DFT results

Formula & Symmetry & Theory & Phonon free energy at 50 K [meV atom⁻¹] & Phonon free energy at 100 K [meV atom⁻¹] & Phonon free energy at 200 K [meV atom⁻¹] & Phonon free energy at 298 K [meV atom⁻¹] & Phonon free energy at 600 K [meV atom⁻¹] & Phonon free energy at 1000 K [meV atom⁻¹] \\
\hline
Au2BaGeSe3S & P1 & r²SCAN+rVV10 & 24 & 16 & -12 & -51 & -213 & -489 \\
MoLaSr2O6 & P21/c & r²SCAN+U & 52 & 49 & 36 & 15 & -91 & -287 \\
TiAl2MnO6 & R3 & r²SCAN+U & 79 & 78 & 73 & 62 & -7 & -151 \\
GaCaSrGeN & P21/m & DFT (r2SCAN) & 37 & 34 & 17 & -11 & -138 & -364 \\
SnCdCu2Se2S2 & C2 & DFT (r2SCAN) & 29 & 23 & 1 & -33 & -178 & -430 \\
LiTiO5P & Pnma & DFT (r2SCAN) & 88 & 88 & 81 & 69 & -1 & -145 \\
MoTaBa2N5 & Cmc21 & DFT (r2SCAN) & 62 & 59 & 46 & 25 & -76 & -266 \\
C7H10O5 & P1 & r²SCAN+rVV10 & 220 & 219 & 214 & 206 & 164 & 75 \\
CaIn2Te4 & I422 & r²SCAN+rVV10 & 17 & 8 & -24 & -67 & -245 & -541 \\
Ag2HgSnTe2S2 & C2 & r²SCAN+rVV10 & 21 & 12 & -19 & -61 & -234 & -523 \\
TaIr3Ba4O12 & R-3m & DFT (r2SCAN) & 58 & 55 & 43 & 22 & -79 & -269 \\
LiMgPdSn-type AlCoFeTi & - & DFT (r2SCAN) & 52 & 51 & 43 & 26 & -66 & -245 \\